compound & space group & case & theory & result & observed \\
\hline
Mn11Sb2O14 & R-3m & - & r2SCAN+U & maximum local magnetic moment 4.27 μB; magnetization 0.00 T; energy change from FM to the most stable non-FM ordering -95 meV per magnetic atom & - \\
orthorhombic CoH$_2$Hf & Cmcm & - & DFT (r2SCAN) & crystal density 10.74 g/cc; E$_{hull}$ (compound itself excluded from the hull) 12 meV atom⁻¹; cohesive energy (E$_{coh}$) 4.35 eV atom⁻¹; electronic density of states at the Fermi level N(E$_F$) 0.20 per eV per atom & - \\
rhombohedral Ge$_2$N$_4$Si & R$\bar{3}$ & - & the study of doping limits (r2SCAN, against HSE06's band edges) & VBM-referenced Fermi energy at the hole-doping limit 0.28 eV; n-type doping limit below the CBM 0.09 eV & - \\
monoclinic Ac$_2$O$_5$Si & P2$_1$/c & - & DFT (r2SCAN) & hole self-trapping energy 0.62 eV; separation between the STH level and the top of the valence band 1.55 eV & - \\
trigonal C$_6$Cr$_3$SbSnTe$_2$ & P3m1 & neutral V$_{C}$ defect & DFT (r2SCAN) & net magnetic moment of the vacancy supercell relative to the pristine supercell 1.82 μB & - \\
orthorhombic AlLiMg$_2$S$_4$ & Pmn2$_1$ & - & r2SCAN, averaged at 300 K, over all directions & avg. m$_h$* 2.09 m_e & - \\
BeGa2O4 & R-3 & - & DFT (r2SCAN) & crystal density 4.53 g/cc; E$_{hull}$ (compound itself excluded from the hull) 14 meV atom⁻¹; cohesive energy (E$_{coh}$) 5.30 eV atom⁻¹ & - \\
high quartz (silicon dioxide) & - & - & hybrid DFT (HSE06) & computed energy band gap 7.5 eV & SiO2 (amorphous): band gap = 8.9 eV (approximate) \\